DFT results

Q: What does r2SCAN give for YPt2Si (space group Pnma, #62)?
A: The D(EF) is 0.37 per eV per atom.

Task: estimate the r²SCAN+rVV10 result for Na2Ba3PaS6 (space group C2/m, #12).
Answer: occupied S 3p band center relative to the valence band maximum -3.10 eV

Q: What does r²SCAN+U shifted to the HSE06 gap give for Na2LiMnCl6 (space group P1)?
A: The calculated energy difference ΔE (absorption onset minus band gap) is 0.13 eV, the photon energy at which the direct absorption coefficient reaches 10 μm⁻¹ is 2.56 eV, the direct optical absorption coefficient α at λ = 589 nm is 3.8 per μm and the theoretical maximum power conversion efficiency of a 0.5 μm thick solar cell from direct absorption is 17.0 %.

Q: What does r²SCAN+rVV10 give for Ca2NiRh (space group R3m, #160)?
A: The color coordinate L* is 74, the a* is 1, the colour coordinate b* is -5 and the CIELAB chroma C* is 5.

Q: What does r2SCAN give for Hf2Zn2C (space group R-3m, #166)?
A: The worst-axis ρ0λ is 41.9 ×10⁻¹⁶ Ω m².

Task: estimate the r2SCAN result for Sc2Pd3Si5 (space group Ibam, #72).
Answer: Bader volume averaged over Sc sites 11.9 Å3, Bader volume averaged over Pd sites 20.4 Å3 and Bader volume averaged over Si sites 15.1 Å3

Q: What does r²SCAN+rVV10 give for NaTlCdTe2 (space group C2/m)?
A: The 6s-projected electron count per Tl site in the occupied bands is 1.9, the occupied Tl 6s band center relative to the valence band maximum is -4.82 eV, the 6p-projected electron count per Tl site in the occupied bands is 1.2, the 4d-projected electron count per Cd site in the occupied bands is 10, the occupied Cd 4d band center relative to the valence band maximum is -8.57 eV and the 5s-projected electron count per Te site in the occupied bands is 1.8.

Task: estimate the r2SCAN result for Ti6Fe5Ir (space group Immm).
Answer: Fermi-level DOS projected onto Ti 3d orbitals (per eV per Ti atom) 0.25, Fermi-level DOS projected onto Fe 3d orbitals (per eV per Fe atom) 0.55 and Fermi-level DOS projected onto Ir 5d orbitals (per eV per Ir atom) 0.14